First-principles data

Within HSE06 ΔSCF on r2SCAN+rVV10 geometries, an F atom (bonded to W; accepting an H bond from O; one of 4 alike) of intact adsorbed WOF4 on hydroxyl-terminated α-Al₂O₃(0001) at a bridging OH coverage of 15.3 nm⁻² (0.73 nm⁻² coverage) (remark: its lab check passed, but had no case like this; less sure, as electrons probably drifted into a level that the hole pulls down) is found to have a F 1s BE (vs. E_vac of the adsorbate-free surface, one-point calibration to experiment) of 690.86 eV.